Calculated properties

perovskite SrFeO3, In(Fe), substituted fraction x = 1/7 / DFT-r2SCAN / energy of substitution 0.79 eV
Al3Ga2N3As2 [C2] / PET-OMat-S+D3(BJ) (machine-learned potential) / formation energy -0.59 eV atom⁻¹
WPt3Ni, (010)-oriented film, ~14 Å thick, indexed on the ordered crystal's axes / DFT-PBEsol / a-axis length 4.676 Å / cell parameter along the b axis 4.692 Å / mean nearest-neighbour distance 2.641 Å / distance between the outermost atomic planes 12.11 Å
Zr2MoB6 [P6/mmm, No. 191] / DFT-r2SCAN / density of states N(E) averaged over approximately E_F ± 0.4 eV 0.356 states/eV per atom
Ti2IrAl8 [P4/mmm, No. 123] / PBEsol+D3(BJ)-ATM / volume per atom 15.4 A^3/atom
ZB InAs, B(In), substituted fraction x = 1/16 / DFT-HSE06 / calculated width of the largest electronic gap close to E_F 0.421 eV / calculated E_LUMO − E_HOMO 0.421 eV; vs expt.: undoped InAs (sphalerite, F-43m): band gap = 0.36 eV (at Γ)
RbNaCdTe2 [Cccm, No. 66] / mTASK / calculated energy band gap 3.07 eV
α-Sn, Fe(Sn), dopant: Fe, 6.25% / DFT-r2SCAN / density of states N(E) averaged over approximately E_F ± 0.4 eV 0.291 states/eV per atom / net magnetic moment of the simulation cell (spin only) 3.657 μ_B / maximum local spin moment 3.357 μ_B
Sr4Mg2BiP3 [Cm, No. 8] / DFT-r2SCAN / harmonic mean of the directional hole effective masses 0.401 m_0 / modulus of rigidity (Hill average) 27.22 GPa / isotropic Young's modulus in the Voigt–Reuss–Hill (VRH) scheme 67.48 GPa / alloy formation enthalpy from the Cmc21 parent compounds Sr2MgBi2 and Sr2MgP2 22.21 meV/atom / Poisson's ratio (Voigt–Reuss–Hill average) 0.240 / longitudinal wave velocity of the polycrystalline aggregate 4.461 km s⁻¹
TaMo3Se7Te [P3m1], neutral Mo vacancy (site 1 of 3), 36-atom cell / DFT-HSE06 / density of states N(E) averaged over approximately E_F ± 0.4 eV 0.299 states/eV per atom
CaPtSi [Pnma, No. 62] / DFT-HSE06 / calculated energy band gap 0.00 eV
Ni6Zn2C [Fm-3m, No. 225], Ag(Zn), substituted fraction x = 1/8 / DFT-HSE06 (remark: doubtful: it includes the strain energy of another functional's geometry) / energy of substitution 1.93 eV
(110) MnP-type PdGe surface, 7.6 Å thick / DFT-PBEsol / surface energy per unit area 1.42 J/m2
Sr8BiSb5 [I-4, No. 82], neutral O(i), 28-atom supercell / LAK / density of states N(E) averaged over approximately E_F ± 0.4 eV 0.534 states/eV per atom
graphite (C) [P63/mmc, No. 194] / r²SCAN+rVV10 / a-axis length 2.456 Å / cell parameter along the c axis 6.628 Å; vs expt.: a = 2.456, c = 6.706 Å (graphite)
MnNiN2 [I-42d, No. 122] / DFT-HSE06 / density of states N(E) averaged over approximately E_F ± 0.4 eV 0.518 states/eV per atom